When ordered PtNiGe0.5Si1.5 in No. 6 is calculated with DFT (PBEsol), the DOS near EF (about ±0.4 eV) is 0.260 states/eV per atom.
When ordered PtS0.5Se1.5 in No. 6 is calculated with r2SCAN+D3(BJ) (remark: doubtful: the average over energy may be far from the value at the Fermi level itself, and can even change the other way), the DOS near EF (about ±0.4 eV) is 0.153 states/eV per atom.